Compound & Space group & Functional & Volume [Å³ per atom] \\
\hline
Ga3AlP2Sb2 & Pmm2 & DFT (PBEsol) & 24.2 \\
Ag2HgSnS4 & I-42m & optB86b-vdW & 24.7 \\